With r2SCAN+D3(BJ), we obtain for orthorhombic BeCd3Se2Te2 (Pmm2, No. 25) a lowest optical phonon at the zone centre (negative if imaginary) of 27.79 cm⁻¹.